Computed values

## AgCu7 in C2/m, No. 12
r²SCAN results
imaginary dielectric function ε2 (interband only) at 0.5 eV: 10
imaginary dielectric function ε2 (interband only) at 0.75 eV: 2.6
imaginary dielectric function ε2 (interband only) at 1 eV: 1.0
imaginary dielectric function ε2 (interband only) at 1.25 eV: 0.52
imaginary dielectric function ε2 (interband only) at 1.5 eV: 0.34
imaginary dielectric function ε2 (interband only) at 2 eV: 7.0

## La2Pt3Zn in Fmmm, No. 69
r²SCAN results
imaginary dielectric function ε2 (interband only) at 3 eV: 16
imaginary dielectric function ε2 (interband only) at 5 eV: 6.8

## AgMg5 in Cm, No. 8
r²SCAN results
imaginary dielectric function ε2 (interband only) at 0.5 eV: 48
imaginary dielectric function ε2 (interband only) at 0.75 eV: 25
imaginary dielectric function ε2 (interband only) at 1 eV: 66
imaginary dielectric function ε2 (interband only) at 1.25 eV: 84
imaginary dielectric function ε2 (interband only) at 1.5 eV: 44
imaginary dielectric function ε2 (interband only) at 2 eV: 13

## Al2Cu4ScZr in P4/mmm, No. 123
r²SCAN results
imaginary dielectric function ε2 (interband only) at 0.5 eV: 25
imaginary dielectric function ε2 (interband only) at 0.75 eV: 19
imaginary dielectric function ε2 (interband only) at 1 eV: 19
imaginary dielectric function ε2 (interband only) at 1.25 eV: 23
imaginary dielectric function ε2 (interband only) at 1.5 eV: 20
imaginary dielectric function ε2 (interband only) at 2 eV: 14

## AgRu2Y3 in P4/mmm, No. 123
r²SCAN results
imaginary dielectric function ε2 (interband only) at 0.5 eV: 93
imaginary dielectric function ε2 (interband only) at 0.75 eV: 48
imaginary dielectric function ε2 (interband only) at 1 eV: 27
imaginary dielectric function ε2 (interband only) at 1.25 eV: 23
imaginary dielectric function ε2 (interband only) at 1.5 eV: 17
imaginary dielectric function ε2 (interband only) at 2 eV: 13

## BaCuSi3Sr in Fmmm, No. 69
r²SCAN results
imaginary dielectric function ε2 (interband only) at 3 eV: 14
imaginary dielectric function ε2 (interband only) at 5 eV: 7.3

## AgBa6In5 in Cmmm, No. 65
r²SCAN results
imaginary dielectric function ε2 (interband only) at 0.5 eV: 60
imaginary dielectric function ε2 (interband only) at 0.75 eV: 33
imaginary dielectric function ε2 (interband only) at 1 eV: 23
imaginary dielectric function ε2 (interband only) at 1.25 eV: 22
imaginary dielectric function ε2 (interband only) at 1.5 eV: 18
imaginary dielectric function ε2 (interband only) at 2 eV: 14

## Y6Pd2In in Immm
r²SCAN results
imaginary dielectric function ε2 (interband only) at 3 eV: 8.7
imaginary dielectric function ε2 (interband only) at 5 eV: 6.9

## HfMoTa in Amm2, No. 38
r²SCAN results
imaginary dielectric function ε2 (interband only) at 0.5 eV: 83
imaginary dielectric function ε2 (interband only) at 0.75 eV: 58
imaginary dielectric function ε2 (interband only) at 1 eV: 45
imaginary dielectric function ε2 (interband only) at 1.25 eV: 39
imaginary dielectric function ε2 (interband only) at 1.5 eV: 37
imaginary dielectric function ε2 (interband only) at 2 eV: 31

## ScMg4Pt5 in P4/mmm
r²SCAN results
imaginary dielectric function ε2 (interband only) at 0.5 eV: 58
imaginary dielectric function ε2 (interband only) at 0.75 eV: 36
imaginary dielectric function ε2 (interband only) at 1 eV: 27
imaginary dielectric function ε2 (interband only) at 1.25 eV: 25
imaginary dielectric function ε2 (interband only) at 1.5 eV: 22
imaginary dielectric function ε2 (interband only) at 2 eV: 15

## AlTb3 in Pm-3m, No. 221
r²SCAN results
imaginary dielectric function ε2 (interband only) at 0.5 eV: 25
imaginary dielectric function ε2 (interband only) at 0.75 eV: 18
imaginary dielectric function ε2 (interband only) at 1 eV: 33
imaginary dielectric function ε2 (interband only) at 1.25 eV: 36
imaginary dielectric function ε2 (interband only) at 1.5 eV: 39
imaginary dielectric function ε2 (interband only) at 2 eV: 19

## HfNi5Sc4 in P4/mmm, No. 123
r²SCAN results
imaginary dielectric function ε2 (interband only) at 0.5 eV: 23
imaginary dielectric function ε2 (interband only) at 0.75 eV: 17
imaginary dielectric function ε2 (interband only) at 1 eV: 16
imaginary dielectric function ε2 (interband only) at 1.25 eV: 9.1
imaginary dielectric function ε2 (interband only) at 1.5 eV: 6.8
imaginary dielectric function ε2 (interband only) at 2 eV: 7.0

## NbV2Ir in Ama2
r²SCAN results
imaginary dielectric function ε2 (interband only) at 0.5 eV: 78
imaginary dielectric function ε2 (interband only) at 0.75 eV: 87
imaginary dielectric function ε2 (interband only) at 1 eV: 59
imaginary dielectric function ε2 (interband only) at 1.25 eV: 45
imaginary dielectric function ε2 (interband only) at 1.5 eV: 49
imaginary dielectric function ε2 (interband only) at 2 eV: 39

## Ga2MgNi2 in P-3m1, No. 164
r²SCAN results
imaginary dielectric function ε2 (interband only) at 3 eV: 16
imaginary dielectric function ε2 (interband only) at 5 eV: 10

## AgSb2Se4 in C2/m, No. 12
r2SCAN+rVV10 results
imaginary dielectric function ε2 (interband only) at 0.5 eV: 9.3
imaginary dielectric function ε2 (interband only) at 0.75 eV: 4.2
imaginary dielectric function ε2 (interband only) at 1 eV: 2.7
imaginary dielectric function ε2 (interband only) at 1.25 eV: 2.8
imaginary dielectric function ε2 (interband only) at 1.5 eV: 3.4
imaginary dielectric function ε2 (interband only) at 2 eV: 8.7

## CuY3Zn3 in C2/m, No. 12
r²SCAN results
imaginary dielectric function ε2 (interband only) at 0.5 eV: 97
imaginary dielectric function ε2 (interband only) at 0.75 eV: 59
imaginary dielectric function ε2 (interband only) at 1 eV: 43
imaginary dielectric function ε2 (interband only) at 1.25 eV: 30
imaginary dielectric function ε2 (interband only) at 1.5 eV: 23
imaginary dielectric function ε2 (interband only) at 2 eV: 15

## Mn2Co2Ni2InAl in P-4m2
r²SCAN results
imaginary dielectric function ε2 (interband only) at 0.5 eV: 14
imaginary dielectric function ε2 (interband only) at 0.75 eV: 6.6
imaginary dielectric function ε2 (interband only) at 1 eV: 7.2
imaginary dielectric function ε2 (interband only) at 1.25 eV: 10
imaginary dielectric function ε2 (interband only) at 1.5 eV: 13
imaginary dielectric function ε2 (interband only) at 2 eV: 22

## Au11GeSr in C2/m, No. 12
r²SCAN results
imaginary dielectric function ε2 (interband only) at 0.5 eV: 109
imaginary dielectric function ε2 (interband only) at 0.75 eV: 71
imaginary dielectric function ε2 (interband only) at 1 eV: 45
imaginary dielectric function ε2 (interband only) at 1.25 eV: 32
imaginary dielectric function ε2 (interband only) at 1.5 eV: 21
imaginary dielectric function ε2 (interband only) at 2 eV: 13

## FeNi in C2/m, No. 12
r²SCAN results
imaginary dielectric function ε2 (interband only) at 0.5 eV: 32
imaginary dielectric function ε2 (interband only) at 0.75 eV: 25
imaginary dielectric function ε2 (interband only) at 1 eV: 25
imaginary dielectric function ε2 (interband only) at 1.25 eV: 20
imaginary dielectric function ε2 (interband only) at 1.5 eV: 25
imaginary dielectric function ε2 (interband only) at 2 eV: 23

## AlSe3Y4 in Pm-3m, No. 221
r²SCAN results
imaginary dielectric function ε2 (interband only) at 0.5 eV: 23
imaginary dielectric function ε2 (interband only) at 0.75 eV: 35
imaginary dielectric function ε2 (interband only) at 1 eV: 19
imaginary dielectric function ε2 (interband only) at 1.25 eV: 21
imaginary dielectric function ε2 (interband only) at 1.5 eV: 12
imaginary dielectric function ε2 (interband only) at 2 eV: 7.4

## Au5Mg2Rh in Pbam, No. 55
r²SCAN results
imaginary dielectric function ε2 (interband only) at 3 eV: 11
imaginary dielectric function ε2 (interband only) at 5 eV: 5.3

## NiPt6Si2 in C2/m
r²SCAN results
imaginary dielectric function ε2 (interband only) at 0.5 eV: 72
imaginary dielectric function ε2 (interband only) at 0.75 eV: 50
imaginary dielectric function ε2 (interband only) at 1 eV: 44
imaginary dielectric function ε2 (interband only) at 1.25 eV: 45
imaginary dielectric function ε2 (interband only) at 1.5 eV: 38
imaginary dielectric function ε2 (interband only) at 2 eV: 21

## As4La2ScZr in P2/m, No. 10
r²SCAN results
imaginary dielectric function ε2 (interband only) at 3 eV: 11
imaginary dielectric function ε2 (interband only) at 5 eV: 9.9

## Al4Ba2In3Mg in P-4m2, No. 115
r²SCAN results
imaginary dielectric function ε2 (interband only) at 3 eV: 17
imaginary dielectric function ε2 (interband only) at 5 eV: 4.1

## InSi3Sr4 in Pmm2, No. 25
r²SCAN results
imaginary dielectric function ε2 (interband only) at 3 eV: 12
imaginary dielectric function ε2 (interband only) at 5 eV: 6.2

## NiRh4 in Immm
r²SCAN results
imaginary dielectric function ε2 (interband only) at 3 eV: 16
imaginary dielectric function ε2 (interband only) at 5 eV: 4.3

## Au15Ca2Sb2 in R-3m, No. 166
r²SCAN results
imaginary dielectric function ε2 (interband only) at 0.5 eV: 110
imaginary dielectric function ε2 (interband only) at 0.75 eV: 60
imaginary dielectric function ε2 (interband only) at 1 eV: 45
imaginary dielectric function ε2 (interband only) at 1.25 eV: 32
imaginary dielectric function ε2 (interband only) at 1.5 eV: 23
imaginary dielectric function ε2 (interband only) at 2 eV: 14

## Ga2In4La3 in C2/m, No. 12
r²SCAN results
imaginary dielectric function ε2 (interband only) at 3 eV: 15
imaginary dielectric function ε2 (interband only) at 5 eV: 8.9

## Al7AuCa2 in P4mm, No. 99
r²SCAN results
imaginary dielectric function ε2 (interband only) at 3 eV: 21
imaginary dielectric function ε2 (interband only) at 5 eV: 4.3

## Pt2RhSc8 in C2/m, No. 12
r²SCAN results
imaginary dielectric function ε2 (interband only) at 3 eV: 10
imaginary dielectric function ε2 (interband only) at 5 eV: 9.7

## Ni2Si2Sr in Cmcm, No. 63
r²SCAN results
imaginary dielectric function ε2 (interband only) at 3 eV: 7.8
imaginary dielectric function ε2 (interband only) at 5 eV: 6.6

## AuLaRh in Pmma, No. 51
r²SCAN results
imaginary dielectric function ε2 (interband only) at 0.5 eV: 23
imaginary dielectric function ε2 (interband only) at 0.75 eV: 21
imaginary dielectric function ε2 (interband only) at 1 eV: 19
imaginary dielectric function ε2 (interband only) at 1.25 eV: 19
imaginary dielectric function ε2 (interband only) at 1.5 eV: 19
imaginary dielectric function ε2 (interband only) at 2 eV: 25